Simulation summary

4H-carborundum (space group P6_3mc, No. 186), O_{C}-Ti_{Si} pair, 4H polytype, charge +1, spin 1/2, on the hexagonal site of C and the quasi-cubic site of Si, about Cs symmetry, nucleus: C with 3 Si at 1.85 to 1.86 Å and 1 Ti at 2.14 Å, 2.14 Å from the atom with the most spin | r2SCAN on HSE06 geometries (remark: in a test radical the isotropic part was over 25% off the all-electron value) | isotropic ¹³C hyperfine coupling a: -14.4 MHz | axial ¹³C hyperfine coupling b (A∥ = a + 2b): -0.78 MHz
carbon (space group Fd-3m, No. 227), Si_{C}-V_{C} pair, charge -1, spin 1/2, about C2h symmetry, nucleus: C with 4 C at 1.54 to 1.56 Å, 1.54 Å from the atom with the most spin, mean of 4 alike | DD-PBE0 on HSE06 geometries | isotropic ¹³C hyperfine coupling a: -5.55 MHz | axial ¹³C hyperfine coupling b (A∥ = a + 2b): 0.57 MHz | net spin on the atom (in its Voronoi cell): 0.000 electrons
ferroelectric orthorhombic hafnium dioxide, C_{O}-Y_{Hf} pair, charge 0, spin 1/2, on the O site with 4 Hf at a mean 2.18 Å, about C1 symmetry, nucleus: C with 1 O at 1.44 Å, 3 Hf at 2.21 to 2.38 Å and 1 Y at 2.59 Å, part of the defect and with the most spin | DD-PBE0 on HSE06 geometries (remark: the electron may be partly the host's own) | isotropic ¹³C hyperfine coupling a: 56.9 MHz | axial ¹³C hyperfine coupling b (A∥ = a + 2b): 64.1 MHz | net spin on the atom (in its Voronoi cell): 0.656 electrons
monoclinic ZrO2 (space group P21/c), Al on Zr's site next to C on O's site, charge 0, spin 1/2, on the O site with 3 Zr at a mean 2.09 Å, about C1 symmetry, nucleus: C with 1 O at 1.45 Å, 1 Al at 1.95 Å and 2 Zr at 2.22 to 2.78 Å, part of the defect and with the most spin | DD-PBE0 on HSE06 geometries (remark: this charge is never the stable one) | isotropic ¹³C hyperfine coupling a: 80.3 MHz | axial ¹³C hyperfine coupling b (A∥ = a + 2b): 65.2 MHz | net spin on the atom (in its Voronoi cell): 0.719 electrons
sinoite (disilicon dinitride oxide), C_{N}-C_{N} pair, charge 0, spin 1, about C1 symmetry, nucleus: C with 3 Si at 1.80 to 1.81 Å, part of the defect, 2.88 Å from the atom with the most spin | PBEsol on HSE06 geometries | isotropic ¹³C hyperfine coupling a: 24.7 MHz | axial ¹³C hyperfine coupling b (A∥ = a + 2b): 30.9 MHz | net spin on the atom (in its Voronoi cell): 0.732 electrons
beta-gallia, C_{O}-Ca_{Ga} pair, charge 0, spin 1/2, on the O site with 3 Ga at a mean 1.91 Å and the Ga site with 6 O at a mean 2.00 Å, about C1 symmetry, nucleus: C with 1 O at 1.42 Å, 2 Ga at 1.95 to 2.06 Å and 1 Ca at 2.58 Å, part of the defect and with the most spin | DD-PBE0 on HSE06 geometries | isotropic ¹³C hyperfine coupling a: 96.9 MHz | axial ¹³C hyperfine coupling b (A∥ = a + 2b): 67.6 MHz | net spin on the atom (in its Voronoi cell): 0.716 electrons